1. CdI2-type platinum diselenide, 2D sheet, N = 3 layers: GGA-PBE (remark: doubtful: it includes the strain energy of another functional's geometry) energy of cleavage -0.1 J m⁻²
2. Hf2Zr2S5Se3 [Cm], sheet, 1 layer: PET-OMAD-S+D3(BJ) (machine-learned potential) energy of cleavage 0.7 J m⁻²
3. beta-hafnium nitride iodide, 2D sheet, 1-layer slab: PET-OMat-S+D3(BJ) (machine-learned potential) energy of cleavage 0.4 J m⁻²
4. ZnBi$_2$Se$_4$ [R-3m, rhombohedral], 2D sheet, N = 2 layers: PBE+D3(BJ) energy of cleavage 0.4 J m⁻²
5. BVCGe [R3m, rhombohedral], 2D sheet, N = 4 layers: PBE+D3(BJ) energy of cleavage 0.7 J m⁻²
6. germanium phosphide (GeP) [C2/m, monoclinic], 2D sheet, 1-layer slab: revPBE+D3(BJ) (remark: doubtful: it includes the strain energy of another functional's geometry) energy of cleavage 1.1 J m⁻²
7. TaHfS2Te2 [#10], two-dimensional crystal, 1-layer slab: r2SCAN+D3(BJ) energy of cleavage 0.4 J m⁻²
8. SnGeSeTe [Pm], sheet, 1 layer: rev-vdW-DF2 (remark: doubtful) energy of cleavage 0.5 J m⁻²
9. platinum disulfide (PtS$_2$) [P-3m1, trigonal], 2D sheet, N = 3 layers: PET-OMat-S+D3(BJ) (machine-learned potential) energy of cleavage 0.6 J m⁻²
10. InGaS$_2$ [P6$_3$mc, hexagonal], 2D sheet, 1-layer slab: r2SCAN+D4 energy of cleavage 0.2 J m⁻²
11. In$_3$GaS$_4$ [Cm, monoclinic], 2D sheet, N = 2 layers: SevenNet-l3i5+D3(BJ) (machine-learned potential) energy of cleavage 0.3 J m⁻²
12. α-tin monoselenide, 2D sheet, N = 4 layers: rev-vdW-DF2 (remark: doubtful) energy of cleavage 0.5 J m⁻²